First-principles data

Task: estimate the DFT (PBEsol) result for a TiTaCo(110) slab in I4mm.
Answer: vacuum work function 4.25 eV

Q: What does DFT (r2SCAN) give for a Ta<sub>4</sub>PtZn<sub>2</sub>(22-41) slab in P6/mmm?
A: The vacuum work function is 4.30 eV.

Q: What does DFT (r2SCAN) give for the (112) surface of BaZnIn6 in P4/mmm?
A: The vacuum work function is 3.59 eV.

Q: What does DFT (PBEsol) give for a Re<sub>3</sub>B<sub>4</sub>(0001) slab in P6<sub>3</sub>/mmc?
A: The vacuum work function is 4.50 eV.

Task: estimate the DFT (r2SCAN) result for a NiCuZn<sub>2</sub>(101) slab in P4/mmm (without spin polarization).
Answer: vacuum work function 4.52 eV

Task: estimate the DFT (r2SCAN) result for a RbSc<sub>4</sub>As<sub>2</sub>Te<sub>3</sub>(0001) slab in P-6m2.
Answer: vacuum work function 1.68 eV

Task: estimate the r²SCAN+rVV10 result for a Ta<sub>3</sub>P(110) slab in I-42m.
Answer: vacuum work function 3.78 eV

Task: estimate the DFT (r2SCAN) result for a CsZr<sub>18</sub>Se<sub>4</sub>S<sub>12</sub>(001) slab in Cmmm.
Answer: vacuum work function 1.14 eV